Computed values

Lu2CN2O2 (P-3m1)
functional: r²SCAN-L
CBM effective mass: 0.63 m_e

Sr3MoO6 (P2_1/c), (100)-plane biaxial strain: +2%
functional: DFT (PBEsol)
CBM effective mass: 0.97 m_e